Compound  Space group  Case  Method  Remark  Mean Fermi velocity [×10⁵ m/s]
Lu-Pd-Al compound LuPdAl  P$\bar{6}$2m  r²SCAN geometry  DFT-r2SCAN  -  5.68
strontium nickel germanide SrNi$_{3}$Ge$_{2}$  P6$_{3}$/mmc  r²SCAN geometry  DFT-HSE06  -  8.09
lanthanum tritelluride  Cmcm  after r2SCAN structural relaxation, unit cell with a < c < b  LAK  without dispersion, so weakly bound layers or chains may lie too far apart  15.3
Nb$_{2}$CS$_{2}$  R$\bar{3}$m  r²SCAN geometry  DFT-r2SCAN  without dispersion, so weakly bound layers or chains may lie too far apart  5.92
molybdenum nickel phosphide MoNiP$_{8}$  P$\bar{3}$1c  r²SCAN geometry  DFT-HSE06  its Fermi surface is small, so slight doping could change this greatly; this method found a gap on its coarse mesh, which may be false  4.43
La-Ni-In compound LaNi$_{2}$In  Pmma  r2SCAN-optimized geometry with lattice parameters b < a < c  DFT-PBEsol  -  4.42
lutetium nickel germanide LuNiGe  Pnma  r2SCAN-optimized geometry with lattice parameters b < a < c  r²SCAN + SOC  -  4.67
Mg-Pt-Al compound Mg$_{3}$Pt$_{2}$Al  Fd$\bar{3}$m  r²SCAN geometry  DFT-r2SCAN  -  6.38
La2InSi2  Pbam  r2SCAN structure, axes c < a < b  LAK  -  4.69
L21 YPd$_{2}$In  -  r²SCAN geometry  r²SCAN + SOC  the lattice has imaginary phonons at 295 K in one or more functionals  7.43
Y-Zn-Al compound YZnAl  P6$_{3}$/mmc  r²SCAN geometry  DFT-HSE06  -  6.32
CsCl-type LuHg  Pm-3m  r2SCAN structure  r²SCAN + SOC  -  7.21